r2SCAN+rVV10 gives CoLaGeN (100) (P4/nmm) (9.6 Å thick) a density of states within about 0.2 eV of the Fermi level of 0.449 states/eV per atom.
TM gives GaPdNb (110) (I4mm) (12.3 Å thick) a density of states within about 0.2 eV of the Fermi level of 0.580 states/eV per atom.
r²SCAN predicts that MnScSi (100) (P4/nmm) (5.6 Å thick) has a density of states within about 0.2 eV of the Fermi level of 0.542 states/eV per atom, a spin polarisation near the Fermi level of -12.13 % and a largest spin moment on one atom of 3.223 μB.
r²SCAN predicts that TaCs2I6 (111) (Fm-3m) (13.1 Å thick) has a density of states within about 0.2 eV of the Fermi level of 1.157 states/eV per atom.